DFT (PBEsol) gives NpBr4 (No. 141) a volume of 29.8 Å³/atom.
DFT (LDA) predicts that Cd6S5Se (C222) has a calculated smallest direct gap of 0.728 eV.
DFT (r2SCAN) predicts that Ba2AlNbO6 (Fm-3m) has a hole mass (harmonic mean over directions) of 1.177 m_e.
HSEsol predicts that MgZr2Pt4Zn (No. 166) (ordered, space group R-3m, 100% unlike pairs) has a calculated band gap of 0.00 eV.
hybrid DFT (HSE06) predicts that InGa3Al2N6 (C222) has a calculated smallest direct gap of 3.046 eV.
HSEsol gives AgCuBi (No. 139) (uniaxial [100] strain of +2.4%) a density of states within about 0.2 eV of the Fermi level of 0.399 states/eV per atom.
vdW-DF-cx predicts that TaW4 (I4/m) has a volume of 16.0 Å³/atom.
PET-OMat-S (machine-learned potential) predicts that CsScMnBr6 (P312) has an elastic constant C44 of 4.43 GPa, a Poisson's ratio (Hill average) of 0.313, a longitudinal speed of sound in a polycrystal of 2.417 km/s, a transverse speed of sound in a polycrystal of 1.261 km/s and an elastic Debye temperature of 124.1 K.
WC predicts that HfZr4Hg (No. 123) (using the HfZr4Zn cell parameters) has a density of states within about 0.2 eV of the Fermi level of 1.063 states/eV per atom.
HSE06@PBE gives Ge2SeTe (No. 11) a calculated smallest direct gap of 0.585 eV.
HISS gives Hf2ZrCo (No. 36) (uniaxial [100] strain of -2.4%) a calculated band gap of 0.00 eV.
WC gives CuMoF6 (No. 147) a largest spin moment on one atom of 2.309 μB.